Simulation summary

ScYS₃ (Pnma)
functional: r2SCAN
vertical energy gap from the conduction band edge to the next band up: 0.00 eV
closest approach in energy of the top valence band to the next lower band around the VBM: 0.10 eV
minimum eigenvalue of the hole effective-mass tensor: 0.29 m_0
largest principal effective mass of holes: 2.03 m_0
energy separation between the VBM and the opposite-spin valence band edge: 0.00 eV
energy separation to the next band at the valence band maximum: 0.17 eV

InSr₃P₃ (Pnma)
functional: r2SCAN+rVV10
vertical energy gap from the conduction band edge to the next band up: 0.19 eV
closest approach in energy of the top valence band to the next lower band around the VBM: 0.03 eV
minimum eigenvalue of the hole effective-mass tensor: 0.29 m_0
largest principal effective mass of holes: 1.83 m_0
energy separation between the VBM and the opposite-spin valence band edge: 0.00 eV
energy separation to the next band at the valence band maximum: 0.09 eV

Ca3PN (Pm-3m)
functional: r2SCAN+rVV10
vertical energy gap from the conduction band edge to the next band up: 0.00 eV
closest approach in energy of the top valence band to the next lower band around the VBM: 0.00 eV
minimum eigenvalue of the hole effective-mass tensor: 0.44 m_0
largest principal effective mass of holes: 0.44 m_0
energy separation between the VBM and the opposite-spin valence band edge: 0.00 eV
energy separation to the next band at the valence band maximum: 0.00 eV

Ga₅Sc₃O₁₂ (Ia3̄d)
functional: r2SCAN
vertical energy gap from the conduction band edge to the next band up: 0.23 eV
closest approach in energy of the top valence band to the next lower band around the VBM: 0.00 eV
minimum eigenvalue of the hole effective-mass tensor: 4.74 m_0
largest principal effective mass of holes: 4.74 m_0
energy separation between the VBM and the opposite-spin valence band edge: 0.00 eV
energy separation to the next band at the valence band maximum: 0.00 eV

InSc₃S₆ (I4₁/amd)
functional: r2SCAN+rVV10
vertical energy gap from the conduction band edge to the next band up: 0.59 eV
closest approach in energy of the top valence band to the next lower band around the VBM: 0.00 eV
minimum eigenvalue of the hole effective-mass tensor: 1.24 m_0
largest principal effective mass of holes: 9.18 m_0
energy separation between the VBM and the opposite-spin valence band edge: 0.00 eV
energy separation to the next band at the valence band maximum: 0.00 eV

Ag₂GeTe₂S (Cmc2₁)
functional: r2SCAN+rVV10
vertical energy gap from the conduction band edge to the next band up: 0.73 eV
closest approach in energy of the top valence band to the next lower band around the VBM: 0.16 eV
minimum eigenvalue of the hole effective-mass tensor: 0.50 m_0
largest principal effective mass of holes: 1.76 m_0
energy separation between the VBM and the opposite-spin valence band edge: 0.00 eV
energy separation to the next band at the valence band maximum: 0.38 eV

Al(NO₃)₃·6H₂O (C2/c)
functional: a calculation of effective masses (r2SCAN on HSE06's structure, without spin-orbit coupling)
vertical energy gap from the conduction band edge to the next band up: 0.11 eV
closest approach in energy of the top valence band to the next lower band around the VBM: 0.00 eV
energy separation between the VBM and the opposite-spin valence band edge: 0.00 eV
energy separation to the next band at the valence band maximum: 0.04 eV

TiBi₂O₅ (Cmc2₁)
functional: r2SCAN
vertical energy gap from the conduction band edge to the next band up: 0.64 eV
closest approach in energy of the top valence band to the next lower band around the VBM: 0.13 eV
minimum eigenvalue of the hole effective-mass tensor: 1.15 m_0
largest principal effective mass of holes: 8.24 m_0
energy separation between the VBM and the opposite-spin valence band edge: 0.00 eV
energy separation to the next band at the valence band maximum: 0.29 eV

GaInSe₃ (P6₁)
functional: r2SCAN+rVV10
vertical energy gap from the conduction band edge to the next band up: 0.41 eV
closest approach in energy of the top valence band to the next lower band around the VBM: 0.00 eV
minimum eigenvalue of the hole effective-mass tensor: 1.32 m_0
largest principal effective mass of holes: 3.16 m_0
energy separation between the VBM and the opposite-spin valence band edge: 0.00 eV
energy separation to the next band at the valence band maximum: 0.11 eV

orthorhombic CaRbF₃
functional: r2SCAN
vertical energy gap from the conduction band edge to the next band up: 2.03 eV
closest approach in energy of the top valence band to the next lower band around the VBM: 0.00 eV
minimum eigenvalue of the hole effective-mass tensor: 6.54 m_0
largest principal effective mass of holes: 6.70 m_0
energy separation between the VBM and the opposite-spin valence band edge: 0.00 eV
energy separation to the next band at the valence band maximum: 0.01 eV

GaLuO₃ (P6₃cm)
functional: r2SCAN
vertical energy gap from the conduction band edge to the next band up: 1.30 eV
closest approach in energy of the top valence band to the next lower band around the VBM: 0.00 eV
minimum eigenvalue of the hole effective-mass tensor: 3.96 m_0
largest principal effective mass of holes: 7.51 m_0
energy separation between the VBM and the opposite-spin valence band edge: 0.00 eV
energy separation to the next band at the valence band maximum: 0.04 eV

pyrochlore Sc₂Ge₂O₇
functional: r2SCAN
vertical energy gap from the conduction band edge to the next band up: 0.14 eV
closest approach in energy of the top valence band to the next lower band around the VBM: 0.00 eV
minimum eigenvalue of the hole effective-mass tensor: 2.32 m_0
largest principal effective mass of holes: 2.32 m_0
energy separation between the VBM and the opposite-spin valence band edge: 0.00 eV
energy separation to the next band at the valence band maximum: 0.18 eV

Ca₂P₂Se₆ (P2₁/c)
functional: r2SCAN
vertical energy gap from the conduction band edge to the next band up: 0.32 eV
closest approach in energy of the top valence band to the next lower band around the VBM: 0.00 eV
minimum eigenvalue of the hole effective-mass tensor: 1.08 m_0
largest principal effective mass of holes: 3.30 m_0
energy separation between the VBM and the opposite-spin valence band edge: 0.00 eV
energy separation to the next band at the valence band maximum: 0.24 eV

InCu₂BSe₄ (I4̄)
functional: r2SCAN+rVV10
vertical energy gap from the conduction band edge to the next band up: 1.14 eV
closest approach in energy of the top valence band to the next lower band around the VBM: 0.00 eV
minimum eigenvalue of the hole effective-mass tensor: 0.86 m_0
largest principal effective mass of holes: 1.10 m_0
energy separation between the VBM and the opposite-spin valence band edge: 0.00 eV
energy separation to the next band at the valence band maximum: 0.00 eV

Mg₂BiNa₃O₆ (C2/m)
functional: r2SCAN+rVV10
vertical energy gap from the conduction band edge to the next band up: 4.63 eV
closest approach in energy of the top valence band to the next lower band around the VBM: 0.00 eV
minimum eigenvalue of the hole effective-mass tensor: 3.60 m_0
largest principal effective mass of holes: 6.42 m_0
energy separation between the VBM and the opposite-spin valence band edge: 0.00 eV
energy separation to the next band at the valence band maximum: 0.21 eV

ZrCaN₂ (R3̄m)
functional: r2SCAN
vertical energy gap from the conduction band edge to the next band up: 4.58 eV
closest approach in energy of the top valence band to the next lower band around the VBM: 0.00 eV
minimum eigenvalue of the hole effective-mass tensor: 0.43 m_0
largest principal effective mass of holes: 0.97 m_0
energy separation between the VBM and the opposite-spin valence band edge: 0.00 eV
energy separation to the next band at the valence band maximum: 0.00 eV